Task: estimate the LDA result for Sn2Ge2SSe3 (Pm) (2 + 2 superlattice).
Answer: mean electron effective mass 0.30 electron masses

Task: estimate the r2SCAN result for TaMoW6 (R-3m) (1 + 1 superlattice).
Answer: volume 16.1 Å³ per atom

Q: What does r2SCAN+D3(BJ) give for HfCl4 (P2/c)?
A: The computed band gap is 4.38 eV.

Task: estimate the PBEsol result for Mn3Fe3Sn2 (P-6m2).
Answer: net magnetic moment 1.39 μB per atom